RPBE ΔSCF on r²SCAN+rVV10 geometries run on Mo(110)-(2×1)-O (θ = 1/2, 3-fold hollow sites), surface Mo atom (bonded to O and 10 Mo, and to O of the adsorbate; 1.1 Å below the adsorbate-free surface's top heavy atom) beside intact adsorbed acetylacetone (enol), coverage = 0.89/nm2 (remark: its lab check passed, but had no case like this; at best metastable, as a reacted form is lower) finished: Mo 3d5/2 binding energy (referenced to the Fermi level, calibrated to one measured line) = 228.20 eV, Mo 3d5/2 BE shift from the substrate signal = 0.30 eV